Simulation summary

With LDA, we obtain for Pt6AgAu (P4/mmm) (1/1 SL) (remark: doubtful: it includes the strain energy of another functional's geometry) a ΔHf of 0.1 eV/atom.
With r²SCAN, we obtain for WNi4 (Immm) (remark: doubtful: the average over energy may be far from the value at the Fermi level itself, and can even change the other way) an electronic density of states near the Fermi level (within about 0.4 eV) of 1.296 states/eV per atom.
Calculations on a two-dimensional (2D) nanosheet of LuOBr (bilayer, 0° twist, Br atop Br) with r2SCAN+D4 yield an electron affinity (EA) of 3.2 eV.
With PET-OMat-S (machine-learned potential), we obtain for ZrNiAuAl (P-3m1) an elastic stiffness constant C44 of 56.59 GPa, a ν (Hill average) of 0.325, a polycrystalline longitudinal sound velocity of 4.763 km/s, a S-wave velocity of the polycrystalline material of 2.424 km/s and a Debye temperature (elastic) of 316.1 K.